Calculations on Cs4SnPbCl12 in P4/mmm with GGA-PBEsol yield a V/N of 31 Å^3/atom.